compound  space group  method  remark  maximum long-time d-shell magnetic moment in the paramagnetic phase [μB]  largest equal-time local magnetic moment of any d shell [μB]
BiGa$_{2}$FeO$_{6}$  R3  PBEsol+DMFT  not the ground state  4.746  4.769